Computed values

We ran PBEsol on PbTiO2Te [I4mm] (at 20 GPa) and found that its DOS near EF (about ±0.2 eV) is 0.264 states/eV per atom.
We ran LDA on Na3LiS4 [P-3m1] (+2.4% biaxial strain in the (0001) plane, other dimensions held) (remark: doubtful) and found that its directionally averaged hole effective mass (harmonic mean) is 1.244 m_e.
When ordered Hf0.5Zr0.5O2 [Pc] is calculated with PET-OMat-S (machine-learned potential), the V/N is 11.4 Å3/atom.
We ran PBE on ordered BaZr0.5Hf0.5O3 [P4/mmm] (on the lattice of Pb2ZrHfO6) and found that its average nearest-neighbor distance is 2.258 Å and its mean bond length between the Ba site and its 12 nearest neighbours is 2.953 Å.